Computed values

Q: What does r2SCAN+rVV10 give for P42/mnm CrO2(100) on I4/mmm Ba2PbO4(001)?
A: The shortest distance across is 2.64 Å and the interface dipole is 2.43 eV.